HSE06 on r2SCAN geometries gives an O atom (bonded to 1 In, 1 Ga and 1 Zn; 3.21 Å from the defect) at interstitial H (charge -1; as H on metal; nearest metals In at 1.8 Å, In at 1.9 Å, Zn at 2.2 Å, Zn at 2.9 Å and Zn at 3.2 Å) in amorphous In-Ga-Zn-O (In:Ga:Zn = 1:1:2) (remark: such values missed their lab check; a learned potential made the glass; usually not the lowest form at this charge; includes a lasting rearrangement of the glass) a C_Q(¹⁷O) of -3.67 MHz.
RPBE ΔSCF on r2SCAN+rVV10 geometries predicts that a Br atom (bonded to H, and to Ru of the surface) of intact adsorbed HBr on bare Ru(0001) surface (coverage 0.99 per nm²) (remark: not checked against measurements; at best metastable, as a reacted form is lower) has a BE(Br 3d5/2) + Φ(adsorbate-free surface) − BE(Br 3d5/2, Br bonded to H in HBr gas) of -1.89 eV.
PBEsol on r2SCAN geometries predicts that migration of the Cu vacancy in Cu [Fm-3m] (self-diffusion) (remark: not checked against measurements) has a barrier to long-range 3D migration of 0.82 eV.
ωB97M-V//ωB97X-D3(BJ) predicts that gaseous Al(GeH3)Cl2 (name: dichloro(germyl)aluminium) has a r_rms (ionized orbital, vertical ionization) of 2.1 Å.
transition-state theory on r2SCAN+rVV10 predicts that the etch step (*N)2(*NH)Si(NH2) + HF(g) → (*N)2(*NH)SiF + NH3(g) (HF replacing NH2) on β-Si3N4(0001) with 6.0 NH2 and 6.0 NH per nm² (1.50 nm² cell) (remark: this method missed its lab check on barriers) has a log10 of the reaction rate per free site (s⁻¹) from the gas at 1 Torr and 250 °C of -0.5, a log10 of the reaction rate per free site (s⁻¹) from the gas at 1 Torr and 600 °C of 0.7, a common logarithm of the elementary-step rate constant in s⁻¹ at 25 °C, referenced to the adsorbed state of -5.6, a common logarithm of the elementary-step rate constant in s⁻¹ at 250 °C, referenced to the adsorbed state of 2.2 and a common logarithm of the elementary-step rate constant in s⁻¹ at 600 °C, referenced to the adsorbed state of 6.3.
DD-PBE0 predicts that interstitial F in amorphous In-Ga-Zn-O with an In:Ga:Zn atomic ratio of 3:1:1 (at a site where it rests at charge -1 as a fluoride ion, with F bonded to Zn at 2.13 Å, In at 2.21 Å, Ga at 2.24 Å, Fermi level at the conduction band minimum, against ½F2) (remark: a learned potential made the glass; not checked against measurements; one site in one model) has a formation energy at charge -1 of -3.24 eV.
r2SCAN predicts that a Ga atom (bonded to 4 O; 2.32 Å from the defect) at interstitial H (charge -1; as a hydroxyl; nearest metals Ga at 2.3 Å, In at 2.4 Å, In at 2.4 Å, Zn at 2.5 Å and Ga at 2.5 Å) in amorphous In-Ga-Zn-O (In:Ga:Zn = 2:2:1) (remark: not checked against measurements; a learned potential made the glass; it may ionize in a larger cell; metals trap two of the electrons, and in HSE06 such forms are almost never as stable as charge +1; without the cell's charged background, about 0.2 eV higher per unit of positive charge; with the core hole its sign may differ) has a ΔEB(Ga 1s, initial state) with respect to the pristine-film Ga average of -0.14 eV and an initial-state Ga 1s core-level binding energy shift relative to the same atom in the defect-free structure of 0.20 eV.
r2SCAN predicts that an O atom (bonded to 2 In and 1 Ga; 2.23 Å from the defect) at interstitial H (charge +1; as a hydroxyl; nearest metals In at 2.5 Å, In at 2.7 Å, In at 2.7 Å, In at 2.9 Å and In at 3.2 Å) in indium gallium oxide (amorphous, 3 In per 1 Ga) (remark: such values missed their lab check; a learned potential made the glass) has a C_Q(¹⁷O) of 4.87 MHz and an asymmetry parameter η of the electric field gradient tensor of 0.39.
HSE06 on r2SCAN+rVV10 geometries predicts that a freestanding (101)-oriented Hf0.5Zr0.5O2 thin film 4 cation layers thick, cut from the ferroelectric orthorhombic Pca2_1 phase (polar axis c, Hf and Zr in alternate planes, with 1 × (F⁻ added on the positive face and O replaced by F on the negative face) per 37 Å² cell) (remark: not checked against measurements) has a surface energy (mean of both faces, relative to the crystal and free HF and H2O at 0 K) of 0.92 J/m2, a total energy referenced to the monoclinic (P21/c) bulk crystal and isolated HF and H2O at T = 0 K of 593.9 meV per cation, an E_rel of the parent crystal (reference: bulk monoclinic P21/c) of 66.5 meV per cation, a reaction energy per pair of surface charges added to the bare film, consuming HF and releasing H2O (negative = favorable) of -3.547 eV, a ΔE_vac (P+ surface minus P− surface) of -0.96 eV and a shift in bulk-based ionization potential from the bare-slab value (averaged over both surfaces) of 1.33 eV.
transition-state theory on r2SCAN+rVV10 gives tetrakis(dimethylamido)hafnium adsorbed on a full inhibitor layer of HCOOH (bound by HCOOH + OH* → CHO2* + H2O; 4.1 per nm²), less one molecule per cell, on a-SiO2 with a surface OH coverage of 4.1 per nm² (1.45 nm² cell, gas at 10 Pa) (remark: not checked against measurements; one patch of a glass that a learned potential made; the slab has a lower form; with estimated vibrations) a log10 θ_mol,eq (fractional, non-reactive) at 250 °C of -8.6.
HSE06 on r2SCAN geometries predicts that an O atom (bonded to 1 Ga and 3 Zn at 1.88 to 2.09 Å) in a-InGaZnO4 cooled at a rate of 3 × 10¹² K/s (defect-free, quenched sample 8) (remark: such values missed their lab check; a learned potential made the glass) has a C_Q(¹⁷O) of 2.06 MHz.
r2SCAN+rVV10 predicts that wurtzite GaN with Dy on 25% of the cation sites (stress-free, one quasi-random Ga36Dy12N48 cell) (remark: not checked against measurements) has a k_t² of 7.1 %.
B3LYP-D4/C-PCM predicts that the first intermediate in the aqueous cleavage of the Si-O bond of Si(OH)2-O in the ring Si(OH)2O(SiH2O)4 (a cluster model of SiO2) by water (3 further explicit waters, in pure water, associative path; at this point: adduct) has a Si–O distance to the leaving group of 1.733 Å.
r2SCAN predicts that an In atom (bonded to 6 O; 3.98 Å from the defect) at interstitial H (charge -1; as H on metal; nearest metals Zn at 1.8 Å, In at 2.0 Å, In at 2.1 Å, Zn at 3.2 Å and In at 3.3 Å) in amorphous In-Ga-Zn oxide (In:Ga:Zn = 10:1:1) (remark: not checked against measurements; a learned potential made the glass; usually not the lowest form at this charge; without the cell's charged background, about 0.2 eV higher per unit of positive charge; with the core hole its sign may differ) has a ΔEB(In 1s, initial state) with respect to the pristine-film In average of -0.12 eV and an initial-state In 1s core-level binding energy shift relative to the same atom in the defect-free structure of -0.03 eV.
ωB97M-V//ωB97X-D3(BJ) predicts that the gas-phase dissociative electron attachment e⁻ + Ru(O)H → RuH⁻ + O (remark: not checked against measurements; spin-contaminated) has a thermodynamic energy threshold E_thr at 0 K of 4.04 eV.
r2SCAN + transition-state theory with a kT/h prefactor gives a Si dangling bond back-bonded to three Si atoms near the Al2O3/Si(001) interface (0.9 Å into the Si from interface 1, the upper (001) face of Si against Al2O3, total charge 0, reaction: Si-H + H′2 → Si-H′ + HH′) (remark: one path at one site in one model; more than one step, with one saddle converged; the same calculation in HSE06 missed its lab check) a lg(kf/s⁻¹), ZPE-corrected, at 125 °C of -6.9, a lg(kf/s⁻¹), ZPE-corrected, at 400 °C of 1.4, a log10 kr (s⁻¹, ZPE-corrected, T = 125 °C) of -7.0 and a log10 kr (s⁻¹, ZPE-corrected, T = 400 °C) of 1.4.
HSE06 on r2SCAN+rVV10 geometries gives the 2H polytype of WSe2 (P63/mmc) with arsenic replacing 6.25% of the selenium (2.0×10²¹ dopant atoms per cm³) (bulk layered crystal, periodic array of neutral dopants, at the undoped r2SCAN+rVV10 lattice, no spin-orbit coupling) (remark: not checked against measurements) a band velocity at the Fermi surface normalized to the undoped band's (corrected for the dopant array's band folding) of 1.09, an unfolded-band spectral weight at kF of 81 %, a projection of the band onto As atoms at the Fermi surface of 7.4 % and a wavefunction weight of the undoped band on the replaced atom at kF of 1.6 %.
scalar-relativistic CCSD(T) gives the isolated neutral Pt–Pt diatomic system (lowest electronic state found, classical scattering by the repulsive part of the potential, by centre-of-mass energy) (remark: not checked against measurements) a momentum transfer cross-section σmt at a collision energy of 100 eV of 5.58 Å² and a momentum transfer cross-section σmt at a collision energy of 300 eV of 3.77 Å².
ωB97M-V//PBE0-D3(BJ) gives the gas-phase reaction Si(iPr)(OMe)3 → SiH(OMe)3 + propene (remark: not checked against measurements) a ΔrH(298 K) of 123.7 kJ mol⁻¹, a G(products) − G(reactants) at 298 K and 1 bar of 70 kJ mol⁻¹, a G(products) − G(reactants) at 500 K and 1 bar of 32 kJ mol⁻¹ and a G(products) − G(reactants) at 700 K and 1 bar of -5 kJ mol⁻¹.
r2SCAN with HSE06 band edges + a polaron self-interaction correction gives Cd on Zr's site in monoclinic ZrO2 [P21/c] (in the growth that favours it most, with chemical potentials relative to the elements of -1.42 eV for Cd and -9.04 eV for Zr) (remark: not checked against measurements) an energy of formation for net charge -1 with the electron chemical potential at the VBM of 4.68 eV.
ωB97M-V//ωB97X-D3(BJ) gives F⁻ production by DEA to gas-phase GeF2(OH) with GeF(OH) as the neutral fragment (remark: not checked against measurements) a thermodynamic energy threshold E_thr at 0 K of -0.47 eV.
ωB97M-V/C-PCM//B3LYP-D4 predicts that the aqueous-phase reaction of the OH⁻ anion with the cyclic silicon nitride cluster SiF2NH(SiH2NH)2 that breaks the Si–N bond of SiF2-NH (3 further explicit waters, etchant at 1 mol/L, associative path) (remark: this method missed its lab check; in ωB97M-V/SMD it lies below a neighboring minimum, so is no barrier from that side) has a Gibbs energy of the third activated complex (breaking of the Si-N bond and transfer of H) minus that of the separated reactants at 25 °C of 3.2 kJ mol⁻¹.
harmonic transition-state theory on r2SCAN+rVV10//rev-vdW-DF2 gives the reaction AlCpI2* → AlI2* + (Cp)* on Al/Co-terminated CoAl(110) (remark: the same calculation in rev-vdW-DF2 missed its lab check on barriers; a bond is so stretched that an adsorbate may be little more than its pieces; close to its periodic image, so may depend on the cell's size; the energy of spin polarization is rev-vdW-DF2's; the barrier may be far too high, as the path may not begin at the reactant's lowest pose; only an estimate, as no saddle converged; the slab's lower magnetic state isn't used) a 200 °C forward rate constant, log10(k/s⁻¹) of 3.8, a 300 °C forward rate constant, log10(k/s⁻¹) of 5.5 and a 400 °C forward rate constant, log10(k/s⁻¹) of 6.7.
r2SCAN on r2SCAN+rVV10 geometries gives an O atom (bonded to H and C, and to Co of the surface) of intact adsorbed iPrOH on bare Co(0001) surface (coverage 1.19 per nm²) a Bader charge on O in the ground state of -1.18 e.
r2SCAN+rVV10 with HSE06 band edges + a hydrogenic model with r2SCAN's band mass gives a Cl substitutional on As in InAs (in the growth that favours it most, with chemical potentials relative to the elements of -2.02 eV for Cl and -0.72 eV for As) (remark: not checked against measurements) an energy of formation for net charge +1 with the electron chemical potential at the VBM of 0.43 eV and an energy of formation for net charge 0 with the electron chemical potential at the VBM of 0.86 eV.
BEEF-vdW on rescaled rev-vdW-DF2 geometries predicts that Mo(321) (stepped surface) with Pt on one top-plane Mo site (remark: the same calculation in rev-vdW-DF2 missed its lab check on pure metals) has a Pt_Mo defect formation energy with chemical potentials from solid Pt and solid Mo of -1.21 eV and a segregation energy E_seg with respect to the same type of site at a depth of 4.0 Å (negative if this site is favoured) of -1.55 eV.
RPBE gives Σ3 [1-10]((55-7)/(-1-13)) asymmetric tilt GB of fcc Ir (remark: not checked against measurements) a work of separation per unit area of 3.65 J/m2.
ωB97M-V//ωB97X-D3(BJ) predicts that the gas-phase reaction MoO2Br2 + SiH(OSiH3)3 → MoO2(Si(OSiH3)3)Br + HBr (second reactant: a molecular model of a hydride; surface modeled: silica) (remark: another of the model's groups binds in the highest saddle, which may lie too low) has an Eckart tunneling correction factor for the highest transition state at 100 °C of 1.1, an Eckart tunneling correction factor for the highest transition state at 200 °C of 1, an Eckart tunneling correction factor for the highest transition state at 300 °C of 1 and an Eckart tunneling correction factor for the highest transition state at 400 °C of 1.
rev-vdW-DF2 predicts that CHOH* dissociation to HCO* + H* on Si-terminated PtSi(011) (cell axes ordered b < a < c) (remark: this method missed its lab check) has an energy barrier for the surface reaction from the adsorbed initial state of 0.40 eV.
HSE06 gives a Ru interstitial defect in rutile SnO2 [P42/mnm] (remark: a lower state may be missing; this method missed its lab check on levels) an emission linewidth at room temperature for hole capture by the +2 charge state of 0.60 eV.
RPBE predicts that substitutional Sb on the Si sublattice at the (211) twin boundary in C11b WSi2 (one solute atom per 0.85 nm²) (remark: not checked against measurements) has a Δ(2γ_int) per solute atom in the Rice-Wang model, solute in the as-cleaved position (negative = embrittling) of -1.32 eV.
HSE06 on r2SCAN geometries predicts that an O atom (bonded to 2 In and 2 Zn; 2.46 Å from the defect) at an O vacancy (charge 0; the missing O was bonded to 3 In and 1 Zn; nearest metals In at 1.7 Å, In at 2.1 Å, Zn at 2.4 Å, In at 2.7 Å and Zn at 3.1 Å) in amorphous In-Ga-Zn-O (In:Ga:Zn = 4:2:3) (remark: such values missed their lab check; a learned potential made the glass; it may ionize in a larger cell) has a C_Q(¹⁷O) of 3.99 MHz.